Calculated properties

1. BaMgS2, (001) film, thickness t ≈ 9 Å (ordered-cell indices), Pb substitution at the outermost Ba sites: HISS calculated band gap 2.44 eV
2. chalcopyrite CuGaS2 [#122], iron substitutional on gallium (FeGa), site fraction 1/8: r2SCAN+rVV10 calculated largest gap near E_F 0.309 eV, calculated gap between the highest occupied and lowest unoccupied levels 0.309 eV [lab value: undoped CuGaS2 (chalcopyrite, I-42d): band gap 2.5 eV (298 K)]
3. BaAgF6 [#12]: DFT (PBEsol) (remark: without LO-TO splitting) maximum zone-center phonon frequency (no LO-TO splitting) 555 cm^-1
4. Bi2Sb2Te3 [#166]: DFT (r2SCAN) lattice parameter along the a axis 4.392 Å, c 43.26 Å, ρ 7.198 g/cm³, average distance from each atom to its closest neighbor 3.057 Å, minimum nearest-neighbour distance 3.031 Å
5. Ba3Au2In7 [#166], gallium substitutional on gold (GaAu), doped with 25% gallium: DFT-LDA D(E) averaged from about 0.4 eV below to about 0.4 eV above E_F 0.463 states/eV per atom
6. NiAs-type PtSn [#194], hafnium substitutional on tin (HfSn), site fraction 1/16: rev-vdW-DF2 D(E) averaged from about 0.4 eV below to about 0.4 eV above E_F 0.361 states/eV per atom
7. I [Cmcm], neutral I vacancy (site 2 of 2), 32-atom cell, from the pure elements: DFT-LDA (remark: doubtful: it includes the strain energy of another functional's geometry) formation energy E_f 1.00 eV
8. Ti2Fe [#139], (110) slab, 12.5 Å slab: rev-vdW-DF2 D(E) averaged from about 0.2 eV below to about 0.2 eV above E_F 0.981 states/eV per atom
9. RhNi3 [#139], (100) slab, 7.1 Å slab: vdW-DF2 D(E) averaged from about 0.2 eV below to about 0.2 eV above E_F 1.829 states/eV per atom, spin polarization around the Fermi energy -39.84 %, maximum local spin moment 0.772 μB
10. Ti4SiC2Sb [P-6m2], neutral Ti-on-Sb antisite, 32-atom cell, from the pure elements: DFT (PBEsol) formation energy E_f 0.44 eV
11. VNbO4 [#15], lead substitutional on vanadium (Pb(V)), site fraction 1/4: DFT (r2SCAN) lattice parameter along the a axis 7.061 Å, cell length b 10.88 Å, c 5.176 Å, average nearest-neighbor distance at the 6-coordinate dopant site 2.512 Å, atomic volume change ΔΩ/Ω_0 12.31 %
12. Ti2MoSb [#123], tantalum substitutional on titanium (TaTi), site fraction 1/16: r2SCAN+D3(BJ)-ATM+SOC ΔE_sub 0.66 eV
13. Ta2NbW5 [#139], (100) slab, 11.3 Å slab: hybrid DFT (HSE06) (remark: doubtful: it includes the strain energy of another functional's geometry) surface formation energy 3.36 J/m^2
14. Hf8C2N3 [#12], neutral carbon vacancy (VC), simulation box of 26 atoms: DFT (r2SCAN) mean radial displacement of the defect's first coordination shell (positive outward) 0.036 Å, max. displacement of host atoms 0.107 Å
15. Sc2Zn2O5 [#164], (10-10) slab, 8.3 Å slab: HISS electron affinity χ 3.10 eV
16. Cu5Ag4 [#139]: DFT (PBEsol) atomic volume 13.7 A^3/atom
17. WAl5 [#182], mercury substitutional on aluminum (HgAl) (site 1 of 3), site fraction 1/30: MS-B86bl (remark: doubtful: it includes the strain energy of another functional's geometry) ΔE_sub 1.52 eV
18. LiYbCu2P2 [#164], (10-10) slab, 13.6 Å slab: DFT (PBEsol) surface formation energy 1.74 J/m^2
19. Fe5C2 [#15], (001) slab, 7.3 Å slab: DFT (PBEsol) D(E) averaged from about 0.2 eV below to about 0.2 eV above E_F 0.909 states/eV per atom, spin polarization around the Fermi energy -27.83 %, maximum local spin moment 2.487 μB
20. EuVO4 [I41/a]: DFT (r2SCAN) calculated band gap 0.46 eV
21. Ta2Pd9Zn [#123], neutral antisite palladium on the tantalum sublattice (PdTa), 24-atom supercell, referenced to the pure elements: r2SCAN+SOC (remark: doubtful: it includes the strain energy of another functional's geometry) formation energy E_f 1.72 eV
22. Ta2Mo [#129], manganese substitutional on molybdenum (MnMo), site fraction 1/8: DFT (PBEsol) D(E) averaged from about 0.4 eV below to about 0.4 eV above E_F 0.888 states/eV per atom
23. Ba2AuO2I [R-3m], (11-20) surface, 8.7 Å film: DFT (PBEsol) electron affinity χ 1.59 eV
24. ZrAu2Al [#225], hafnium substitutional on zirconium (HfZr), site fraction 1/8: r2SCAN+rVV10 ΔE_sub 0.19 eV
25. Ti7NbN8 [R-3m], H substituting for N (site 2 of 4), 4.17% H: hybrid DFT (HSE06) (remark: doubtful: the cells may differ in a second way, such as a distortion that only some of them made, so their differences needn't come from the stated change) D(E) averaged from about 0.4 eV below to about 0.4 eV above E_F 0.285 states/eV per atom
26. CoNi2B [#63], (110) slab, 7.8 Å slab: MACE-MPA-0 (machine-learned potential) surface formation energy 2.69 J/m^2
27. MgFeO2 [#123]: LAK magnetization M 1.00 μB/atom
28. hexagonal LiO, magnesium substitutional on lithium (MgLi) (site 2 of 2), site fraction 1/16: DFT (PBEsol) M_tot per cell 1 μB, maximum local spin moment 0.140 μB
29. MnTeMoO6, neutral Mo vacancy in a sheet, 36-atom cell: DFT (r2SCAN) (remark: doubtful) VBM depth below vacuum 5.90 eV
30. MoBr4 [#12], neutral bromine vacancy (VBr) (site 1 of 3), simulation box of 30 atoms: r2SCAN+rVV10 M_tot per cell 9 μB, maximum local spin moment 1.721 μB
31. SrIr2SnSb [#129], arsenic substitutional on tin (AsSn), doped with 12.5% arsenic: optB88-vdW D(E) averaged from about 0.4 eV below to about 0.4 eV above E_F 0.588 states/eV per atom
32. Mn2ZrWO8 [#65], (010) slab, 10.5 Å slab: hybrid DFT (HSE06) (remark: not the ground state) calculated band gap 2.44 eV